[r²SCAN] tetragonal Ni2RhPt [P4/mmm]: atomic volume = 13 Å3/atom
[r²SCAN] CaNi4B4 [P42/n]: atomic volume = 10 Å3/atom
[r²SCAN] Ca3Ga [Pm-3m]: atomic volume = 31 Å3/atom
[r²SCAN] trigonal RbSbTeO6 [P-31c]: atomic volume = 17 Å3/atom
[r²SCAN] tetragonal Ru4Pt2Ga7 [I4/mmm]: atomic volume = 14 Å3/atom
[HSE] orthorhombic Al2VO5 [Cmcm]: atomic volume = 10 Å3/atom
[HSE] monoclinic Mn3Ga2O8 [C2/m]: atomic volume = 11 Å3/atom
[r2SCAN+rVV10] K4Ba8SbAs3O4 [Pm]: atomic volume = 29 Å3/atom